Calculated properties

* WMoSe4 (space group Pmmn), 2D slab, 3-layer stack: DFT (PBE) electron affinity χ 3.93 eV